Simulation summary

RPBE gives the (112) monoclinic Mn3Ga2Al2 surface in C2/m (remark: on (112), nearest to Mn) a dissociative adsorption barrier of gas-phase H2 (RPBE) of 0.13 eV.